cubic AgCsMoS4 (space group F-43m, cubic); PET-OMat-S (machine-learned potential) (remark: without LO-TO splitting); top zone-centre optical mode: 483 cm-1
trigonal Al2LaO6Y (space group P-3m1, trigonal); MACE-MPA-0 (machine-learned potential) (remark: without LO-TO splitting); top zone-centre optical mode: 840 cm-1
rhombohedral As2SrZr (space group R-3m, rhombohedral); GGA-PBE (remark: without LO-TO splitting); top zone-centre optical mode: 200 cm-1
tetragonal CoCuTi2 (space group P4/mmm, tetragonal); GGA-PBEsol (remark: without LO-TO splitting); top zone-centre optical mode: 308 cm-1
rhombohedral Al2HgLiPd4 (space group R-3m, rhombohedral); PET-OMat-S (machine-learned potential) (remark: without LO-TO splitting); top zone-centre optical mode: 453 cm-1
CrCl3 (chromium trichloride), 2D sheet, biaxial strain ε∥ = -1.5%; SevenNet-l3i5 (machine-learned potential) (remark: without LO-TO splitting); top zone-centre optical mode: 383 cm-1
NiCl2 (nickel dichloride), 2D sheet, biaxial strain ε∥ = +1.2%; GGA-PBE (remark: without LO-TO splitting); top zone-centre optical mode: 260 cm-1
rhombohedral KO3RbSn2 (space group R-3m, rhombohedral), (0001) plane strained biaxially by +1.6%, remaining dimensions unchanged; DFT-LDA (remark: without LO-TO splitting); top zone-centre optical mode: 693 cm-1
orthorhombic Ca3SeSi (space group Imma, orthorhombic), (001) plane strained biaxially by -3%, remaining dimensions unchanged; r²SCAN (remark: without LO-TO splitting); top zone-centre optical mode: 315 cm-1
tetragonal Ba4Bi3NaO (space group I4/mcm, tetragonal); MACE-MPA-0 (machine-learned potential) (remark: without LO-TO splitting); top zone-centre optical mode: 281 cm-1
hexagonal AsBGaN (space group P-6m2, hexagonal); r2SCAN+D3(BJ) (remark: without LO-TO splitting); top zone-centre optical mode: 936 cm-1
CdCl6Ti, 2D sheet, biaxial strain ε∥ = +0.8%; GGA-PBEsol (remark: without LO-TO splitting); top zone-centre optical mode: 373 cm-1
orthorhombic PdSi2Ti (space group Pmc2_1, orthorhombic); SevenNet-l3i5 (machine-learned potential) (remark: doubtful: it relaxed to a cell whose proportions differ from the given one's by over 8%; without LO-TO splitting); top zone-centre optical mode: 435 cm-1
orthorhombic BaMgO3Sr (space group Imm2, orthorhombic); CHGNet 0.3.0 (machine-learned potential) (remark: without LO-TO splitting); top zone-centre optical mode: 529 cm-1
rhombohedral Co2CuNi (space group R3m, rhombohedral); EAM (force field) (remark: without LO-TO splitting); top zone-centre optical mode: 311 cm-1
trigonal Au2BiCoIn (space group P3m1, trigonal); SevenNet-l3i5 (machine-learned potential) (remark: without LO-TO splitting); top zone-centre optical mode: 197 cm-1